Simulation summary

[r2SCAN] Nb₄Mo₃Re (Pmmm): reflectance (450 nm) = 55 %, reflectance (550 nm) = 53 %, reflectance (633 nm) = 56 %, reflectance (650 nm) = 57 %
[r2SCAN] ScRh₂Ge (Cmcm): absorption of a small sphere in water (400 to 700 nm) = 14 μm²/μm³, absorption of a small sphere in water (700 to 1350 nm) = 6.2 μm²/μm³
[r2SCAN] NiAs-type ZrTe (P63/mmc): resistivity times mean free path along worst axis = 32.2 ×10⁻¹⁶ Ω m²
[r2SCAN] NaSrFe₄As₄ (Cmmm): nearest neighbours (Fe–As) = 2.43 Å, nearest neighbours (Na–As) = 3.19 Å, nearest neighbours (Sr–As) = 3.25 Å